DFT results

an N dangling bond (backed by two Ga and one Al) with S in place of the N near the interface of Al2O3 on Al0.25Ga0.75N(0001) (1.3 Å inside Al0.25Ga0.75N from interface 2, Al2O3/Al0.25Ga0.75N on the (000-1) N face) was studied in DFT-r2SCAN (remark: one site in one model; shallow levels aren't counted), where its stable charge state for EF from EV to EC in Al0.25Ga0.75N equals 0.00 e.

a Ga dangling bond (backed by three N) with added F near the interface of SiO2 on the polar faces of Al0.25Ga0.75N (0.6 Å into the Al0.25Ga0.75N from interface 1, the metal face, (0001), of Al0.25Ga0.75N against SiO2) was studied in DFT-r2SCAN (remark: one site in one model; shallow levels aren't counted; a lower structure may be missing; the passivant also bonds to other atoms), where its stable charge state for EF from EV to EC in Al0.25Ga0.75N equals 0.00 e.